formula & case & theory & remark & Pt 4f7/2 binding energy (referenced to the Fermi level, calibrated to one measured line) [eV] & ΔE$_B$(Pt 4f7/2) relative to the substrate line [eV] \\
\hline
clean Pt(111) & surface Pt atom (bonded to H and 9 Pt, and to C of the adsorbate; 0.2 Å above the adsorbate-free surface's top heavy atom) beside reacted dicobalt hexacarbonyl tert-butylacetylene (split into C12H9Co2O6 (on Pt) and H (on Pt)), 0.94 nm⁻² coverage & RPBE ΔSCF on r2SCAN+rVV10 geometries & its lab check passed, but had no case like this; other products may be lower & 71.30 & 0.24 \\